DFT results

Task: estimate the SOGGA result for a neutral oxygen interstitial defect (O_{i}) in AlInLa14 [P4/mmm] (32-atom cell, from the pure elements) (remark: doubtful: it includes the strain energy of another functional's geometry).
Answer: ΔEf -5.5 eV

Task: estimate the DFT-PBEsol result for a neutral magnesium vacancy (Vac_{Mg}) (site 1 of 3) in VMg5O6 [C2/m] (36-atom cell, from the pure elements).
Answer: ΔEf 1.2 eV

Task: estimate the DFT-HSE06 result for neutral yttrium on the indium site (YIn) in InAuPdY [F-43m] (32-atom cell, from the pure elements) (remark: doubtful: it includes the strain energy of another functional's geometry).
Answer: ΔEf -0.1 eV

Q: What does DFT-PBEsol give for a neutral sulfur vacancy (VS) in YbTlS2 [R-3m] (28-atom cell, from the pure elements)?
A: The ΔEf is 0.9 eV.

Q: What does DFT-HSE06 give for a neutral cobalt vacancy (VCo) in WCo2Si3 [P-4m2] (24-atom cell, from the pure elements) (remark: doubtful: it includes the strain energy of another functional's geometry)?
A: The ΔEf is 3.6 eV.

Q: What does optB88-vdW give for neutral copper on the iridium site (CuIr) in CuIr2La2 [C2/m] (30-atom cell, from the pure elements) (remark: doubtful: it includes the strain energy of another functional's geometry)?
A: The ΔEf is 1.1 eV.

Task: estimate the DFT-PBEsol result for a neutral O vacancy (next to 2 Ge) in Sr2GeO4 [I4/mmm] (35-atom cell, from the pure elements).
Answer: ΔEf 4.7 eV

Q: What does optB86b-vdW give for a neutral As vacancy in Nb4AlC2As [P-6m2] (32-atom cell, from the pure elements) (remark: doubtful: it includes the strain energy of another functional's geometry)?
A: The ΔEf is 2.3 eV.

Q: What does rev-vdW-DF2 give for a neutral molybdenum vacancy (VMo) (next to 6 S) in Mo2S3Te [P-3m1] (36-atom cell, from the pure elements)?
A: The ΔEf is 5.9 eV.

Task: estimate the DFT-HSE06 result for neutral gallium on the tantalum site (GaTa) in Ga2Pd9Ta [P4/mmm] (48-atom cell, from the pure elements) (remark: doubtful: it includes the strain energy of another functional's geometry).
Answer: ΔEf 0.4 eV

Q: What does TM give for a neutral copper interstitial defect (Cu_{i}) in Sr3Li4Si2N6 [C2/m] (45-atom cell, from the pure elements) (remark: doubtful: it includes the strain energy of another functional's geometry)?
A: The ΔEf is 4.3 eV.

Q: What does DFT-PBEsol give for a neutral tin vacancy (VSn) (site 2 of 6) in Sn6Ge7Si3 [Pm] (32-atom cell, from the pure elements) (remark: doubtful)?
A: The ΔEf is 1.5 eV.

Q: What does BLYP give for a neutral hafnium vacancy (VHf) in HfSc2SiO7 [Cm] (44-atom cell, from the pure elements) (remark: doubtful: it includes the strain energy of another functional's geometry)?
A: The ΔEf is 16.4 eV.

Q: What does DFT-PBEsol give for a neutral magnesium vacancy (VMg) in CuAgRhY3Mg3 [P3] (27-atom cell, from the pure elements)?
A: The ΔEf is 1.5 eV.

Q: What does MS1 give for a neutral O interstitial in Ti4Co7Ge6 [Im-3m] (34-atom cell, from the pure elements) (remark: doubtful: it includes the strain energy of another functional's geometry)?
A: The ΔEf is -0.5 eV.

Task: estimate the SCAN+rVV10 result for neutral tellurium on the antimony site (TeSb) in ScNa2SbTe4 [P2/m] (32-atom cell, from the pure elements) (remark: doubtful: it includes the strain energy of another functional's geometry).
Answer: ΔEf 1.2 eV

Q: What does PET-MAD-S 1.6 (machine-learned potential) give for a neutral fluorine vacancy (VF) (2-fold site) in NbNaRb2OF5 [I4mm] (30-atom cell, from the pure elements)?
A: The ΔEf is 6.7 eV.

Task: estimate the optB88-vdW result for a neutral silver vacancy (VAg) (next to 6 Ag and 6 Cu) in AlCu2Ag2 [P3m1] (40-atom cell, from the pure elements) (remark: doubtful: it includes the strain energy of another functional's geometry).
Answer: ΔEf 0.7 eV

Task: estimate the BEEF-vdW result for neutral aluminum on the zinc site (AlZn) (site 1 of 3) in Al3InZn4Sr2 [P-4m2] (30-atom cell, from the pure elements) (remark: doubtful: it includes the strain energy of another functional's geometry).
Answer: ΔEf -0.1 eV

Q: What does DFT-PBEsol give for a neutral strontium vacancy (VSr) (13-fold site) in InAgSr6 [C2/m] (32-atom cell, from the pure elements)?
A: The ΔEf is 1.6 eV.

Task: estimate the rSCAN result for a neutral phosphorus self-interstitial (P_{i}) in Al4Ga4P5As3 [Pmm2] (32-atom cell, from the pure elements) (remark: doubtful: it includes the strain energy of another functional's geometry).
Answer: ΔEf 3.6 eV

Task: estimate the LAK result for a neutral Al-on-Nb antisite (site 2 of 2) in Ti3Nb2Ru6Al [Pmm2] (24-atom cell, from the pure elements) (remark: doubtful: it includes the strain energy of another functional's geometry).
Answer: ΔEf -1.8 eV

Task: estimate the DFT-PBEsol result for a neutral aluminum vacancy (VAl) in Al2Si2O7 [P21/c] (44-atom cell, from the pure elements).
Answer: ΔEf 12.6 eV

Q: What does DFT-HSE06 give for neutral copper on the yttrium site (CuY) in CuY2Mg2 [C2/c] (30-atom cell, from the pure elements) (remark: doubtful: it includes the strain energy of another functional's geometry)?
A: The ΔEf is 0.9 eV.

Q: What does r2SCAN+rVV10+SOC give for a neutral tin vacancy (VSn) (site 1 of 3) in Sn3GeSi10 [R3m] (42-atom cell, from the pure elements) (remark: doubtful: it includes the strain energy of another functional's geometry)?
A: The ΔEf is 1.9 eV.

Q: What does PET-OMat-S (machine-learned potential) give for a neutral carbon self-interstitial (C_{i}) in Y6CSe5 [C2/m] (36-atom cell, from the pure elements)?
A: The ΔEf is -0.4 eV.

Task: estimate the DFT-r2SCAN result for a neutral hydrogen interstitial defect (H_{i}) in Al2Ga6NP7 [Pm] (32-atom cell, from the pure elements).
Answer: ΔEf 0.1 eV

Q: What does PET-MAD-S 1.6 (machine-learned potential) give for neutral zirconium on the bismuth site (ZrBi) in Bi2FeZr6 [P31m] (27-atom cell, from the pure elements)?
A: The ΔEf is 1.9 eV.

Task: estimate the SevenNet-l3i5+D3(BJ) (machine-learned potential) result for a neutral selenium vacancy (VSe) (next to 1 Cd and 3 Hg) in HgCdSSe [Cm] (32-atom cell, from the pure elements).
Answer: ΔEf 1.5 eV

Task: estimate the MACE-MPA-0+D3(BJ) (machine-learned potential) result for a neutral bromine self-interstitial (Br_{i}) in ReCl2Br2 [Immm] (30-atom cell, from the pure elements).
Answer: ΔEf 1.4 eV

Task: estimate the vdW-DF3-opt1 result for a neutral sulfur vacancy (VS) (site 4 of 4) in SnPbS2 [C2/m] (48-atom cell, from the pure elements) (remark: doubtful: it includes the strain energy of another functional's geometry).
Answer: ΔEf 2.6 eV

Q: What does r2SCAN+SOC give for a neutral iridium vacancy (VIr) in Al9Cu2Ir [P4/mmm] (48-atom cell, from the pure elements) (remark: doubtful: it includes the strain energy of another functional's geometry)?
A: The ΔEf is 2.7 eV.